Computed values

We ran r2SCAN meta-GGA on a vacant Si site on the Pd/Si-terminated (101̄0) facet of Pd₂Si (structure type Fe₂P) (ideal cut, lowest-energy termination) (remark: not checked against measurements; the crystal distorts easily, so it may depend on the cell) and found that its magnitude of the imaginary phonon frequency at the diffusion saddle point, along [001] is 0.5 THz.